Simulation summary

hydroxylated (0001) slab of wurtzite ZnO (bridging OH: 5.6 nm⁻²), surface Zn atom (bonded to 4 O; 1.3 Å below the adsorbate-free surface's top heavy atom; one of 3 alike) beside reacted AlEt3 (split into C4H10Al (on O) and C2H5 (on Zn)), coverage 0.92 per nm² by r2SCAN+rVV10 (remark: the slab has an unscreened polarization field; other products may be lower) → shortest Zn–O bond length 1.96 Å, max. Zn-O bond distance 2.01 Å